We ran rev-vdW-DF2 on Al(C2H5)2(acac) adsorbed on Al/Ru-terminated RuAl(110) (acac: acetylacetonate) and found that its minimum bond length from adsorbed-species aluminum to surface ruthenium is 2.55 angstrom, its shortest Al_ads–Al_surf distance is 2.73 angstrom, its minimum bond length from adsorbed-species carbon to surface ruthenium is 2.11 angstrom, its minimum bond length from adsorbed-species oxygen to surface aluminum is 1.95 angstrom, its minimum bond length from adsorbed-species oxygen to surface ruthenium is 2.21 angstrom and its maximum Al-C bond length within the adsorbate is 2.23 angstrom.